DFT results

When CrHf2NbN4 in I-4m2 is calculated with r²SCAN, the density of states within about 0.2 eV of the Fermi level is 0.320 states/eV per atom, the spin polarisation near the Fermi level is 24.22 % and the largest spin moment on one atom is 3.176 μB.
We ran r²SCAN on orthorhombic NbV2Si in Ama2 (biaxially strained by +1% in the (100) plane) and found that its density of states within about 0.2 eV of the Fermi level is 1.352 states/eV per atom, its energy relative to the unstrained cell is 3.876 meV/atom and its mean in-plane stress, positive in tension is 3.378 GPa.
We ran HSE on IrGa2Al6 in P-62m and found that its density of states within about 0.2 eV of the Fermi level is 0.227 states/eV per atom.
When CaPt2GeSi in P4/nmm is calculated with GGA-PBEsol, the density of states within about 0.2 eV of the Fermi level is 0.453 states/eV per atom.
When orthorhombic W4Ru2CoCu in Amm2 is calculated with GGA-PBEsol, the density of states within about 0.2 eV of the Fermi level is 0.719 states/eV per atom.
When hexagonal Mn3N in P6322 (biaxially strained by +1.6% in the (10-10) plane) is calculated with LDA, the density of states within about 0.2 eV of the Fermi level is 1.080 states/eV per atom, the spin polarisation near the Fermi level is 1.66 % and the largest spin moment on one atom is 2.551 μB.
When a nanosheet of MoReS4 (in-plane strain: +4.5%, biaxial) is calculated with optB88-vdW, the density of states within about 0.2 eV of the Fermi level is 0.418 states/eV per atom, the energy relative to the unstrained cell is 28.63 meV/atom and the mean in-plane stress, positive in tension is 3.764 N/m.
When Ni5GaSe2 in I4/mmm (-3% biaxial strain in the (001) plane, other dimensions held) is calculated with LDA, the density of states within about 0.2 eV of the Fermi level is 0.501 states/eV per atom.
We ran r²SCAN on orthorhombic PdAl in Cmcm and found that its density of states within about 0.2 eV of the Fermi level is 0.352 states/eV per atom and its mean Fermi velocity is 8.249 10⁵ m/s.
We ran r²SCAN+D3(BJ) on orthorhombic PdNSe2F6 in Cmmm and found that its density of states within about 0.2 eV of the Fermi level is 0.138 states/eV per atom.
When W2GeSi3 in Cm is calculated with GGA-PBEsol, the density of states within about 0.2 eV of the Fermi level is 0.113 states/eV per atom.
When MoP2 in Cmc21 (at 9 GPa) is calculated with LDA, the density of states within about 0.2 eV of the Fermi level is 0.154 states/eV per atom.
We ran GGA-PBEsol on Hf2Sc4CuAu in Pmmm and found that its density of states within about 0.2 eV of the Fermi level is 1.030 states/eV per atom.
We ran BLYP on D019 MoIr3 (remark: doubtful: the average over energy may be far from the value at the Fermi level itself, and can even change the other way) and found that its density of states within about 0.2 eV of the Fermi level is 0.632 states/eV per atom.
We ran SCAN+rVV10 on Mn2AgAl3 in P4/mmm (-4.5% uniaxial strain along [001]) and found that its density of states within about 0.2 eV of the Fermi level is 0.485 states/eV per atom, its spin polarisation near the Fermi level is -8.32 % and its largest spin moment on one atom is 2.628 μB.
When Fe5Pt4Pd in Pmmm is calculated with GGA-PBEsol, the density of states within about 0.2 eV of the Fermi level is 0.636 states/eV per atom, the spin polarisation near the Fermi level is -40.69 % and the largest spin moment on one atom is 2.944 μB.
We ran r²SCAN on TaMo in Pm-3m and found that its density of states within about 0.2 eV of the Fermi level is 0.637 states/eV per atom and its mean Fermi velocity is 7.515 10⁵ m/s.
We ran SCAN+rVV10 on CaCoRuGe2 in I-4m2 (+1.6% uniaxial strain along [001]) and found that its density of states within about 0.2 eV of the Fermi level is 0.572 states/eV per atom.
We ran GGA-PBEsol on monoclinic Ta2Nb2C3 in C2/m and found that its density of states within about 0.2 eV of the Fermi level is 0.368 states/eV per atom.
We ran HSE on trigonal Mn6CN2 in P-31m (at p = 10 GPa) and found that its density of states within about 0.2 eV of the Fermi level is 0.348 states/eV per atom, its spin polarisation near the Fermi level is -42.30 % and its largest spin moment on one atom is 3.247 μB.
When Pt5Au3 in R-3m is calculated with TM (remark: doubtful), the density of states within about 0.2 eV of the Fermi level is 0.828 states/eV per atom.
When hexagonal zirconium digermanide in P6222 is calculated with LDA (VWN), the density of states within about 0.2 eV of the Fermi level is 0.421 states/eV per atom.
When tetragonal Al4GaN4As in I-4m2 (-1.5% [001] uniaxial strain) is calculated with r²SCAN+rVV10, the density of states within about 0.2 eV of the Fermi level is 0.098 states/eV per atom, the energy relative to the unstrained cell is 1.146 meV/atom and the uniaxial stress, positive in tension is -1.919 GPa.
When SmLa2O4Cl in P4/mmm is calculated with HSE, the density of states within about 0.2 eV of the Fermi level is 0.344 states/eV per atom, the spin polarisation near the Fermi level is 100 % and the largest spin moment on one atom is 4.987 μB.